DFT results

Q: What does r²SCAN give for AlGaN2 in P4/nmm (4 + 4 superlattice)?
A: The crystal density is 5.859 g/cc, the mean NN distance is 2.025 Å, the lattice parameter a is 2.921 Å, the lattice constant c is 16.57 Å, the average distance between Al and its 6 nearest neighbours is 2.045 Å and the average distance between Ga and its 6 nearest neighbours is 2.090 Å.

Q: What does HSE give for ordered Mg0.5Zn0.5O in No. 122?
A: The crystal density is 4.254 g/cc, the mean NN distance is 1.971 Å, the lattice parameter a is 4.551 Å, the lattice constant c is 9.172 Å and the average distance between Zn and its 4 nearest neighbours is 1.985 Å.

Q: What does r²SCAN give for Sc4Ga3N7 in No. 166?
A: The crystal density is 5.487 g/cc, the mean NN distance is 2.185 Å, the lattice parameter a is 3.107 Å, the lattice constant c is 52.88 Å and the average distance from the Ga site to its 6 nearest neighbors is 2.156 Å.

Q: What does r²SCAN give for HfNbPd4 in No. 47?
A: The crystal density is 11.80 g/cc, the mean NN distance is 2.757 Å, the lattice parameter a is 3.372 Å, the unit-cell edge length b is 3.395 Å, the lattice constant c is 8.570 Å and the average distance from the Hf site to its 12 nearest neighbors is 2.905 Å.